Computed values

C<sub>12</sub>H<sub>14</sub>Cl<sub>2</sub>N<sub>2</sub>OSZn in P-1
functional: r²SCAN+rVV10
m<sub>h</sub>* at 17° from [1−11]: 8.2 m0
m<sub>h</sub>* at 18° from [10−1]: 15 m0